Computed values

monoclinic Ni<sub>3</sub>Sn<sub>2</sub>Bi<sub>2</sub> [Cm, monoclinic] by r2SCAN meta-GGA => density of states within about 0.2 eV of the Fermi level 0.479 states/eV per atom
tetragonal tantalum digermanide [I4/mmm, tetragonal], uniaxial [100] strain of +3% by r2SCAN meta-GGA => density of states within about 0.2 eV of the Fermi level 0.258 states/eV per atom, mean Fermi velocity 8.419 10⁵ m/s, energy relative to the unstrained cell 9.504 meV/atom, uniaxial stress, positive in tension 5.798 GPa
TaNbS3Se [P3m1], -0.8% biaxial strain in the (0001) plane by revTPSS => density of states within about 0.2 eV of the Fermi level 0.807 states/eV per atom
trigonal MnSnNSb [P3m1, trigonal] by r2SCAN meta-GGA (remark: doubtful) => density of states within about 0.2 eV of the Fermi level 0.269 states/eV per atom, spin polarisation near the Fermi level -9.95 %
Pt4Ni2Ge2Si [Amm2] by rSCAN => density of states within about 0.2 eV of the Fermi level 0.222 states/eV per atom
orthorhombic RuVO<sub>4</sub> [Cmmm, orthorhombic] by DFT (PBE) => density of states within about 0.2 eV of the Fermi level 0.630 states/eV per atom
δ-AuSn, at 2 GPa by LDA (VWN)+SOC => density of states within about 0.2 eV of the Fermi level 0.314 states/eV per atom, mean Fermi velocity 11.00 10⁵ m/s
cubic indium(I) oxide [Pn-3m, cubic] by PBE+SOC => density of states within about 0.2 eV of the Fermi level 0.586 states/eV per atom
tetragonal PbGe [I-4m2, tetragonal] by r2SCAN meta-GGA => density of states within about 0.2 eV of the Fermi level 0.480 states/eV per atom, mean Fermi velocity 12.09 10⁵ m/s
tetragonal Pd<sub>5</sub>CdAs [P4/mmm, tetragonal], uniaxial [001] strain of -0.75% by DFT (PBE) => density of states within about 0.2 eV of the Fermi level 0.362 states/eV per atom, energy relative to the unstrained cell 0.268 meV/atom, uniaxial stress, positive in tension -0.860 GPa
monoclinic selenium [C2/m, monoclinic] by DFT (PBEsol) (remark: doubtful: the k-mesh, or the interpolation on it, may be too coarse) => density of states within about 0.2 eV of the Fermi level 0.163 states/eV per atom, mean Fermi velocity 6.225 10⁵ m/s
RuFe [Cmmm] by DFT-LDA => density of states within about 0.2 eV of the Fermi level 1.363 states/eV per atom, mean Fermi velocity 3.736 10⁵ m/s, spin polarisation near the Fermi level -11.39 %, largest spin moment on one atom 2.259 μB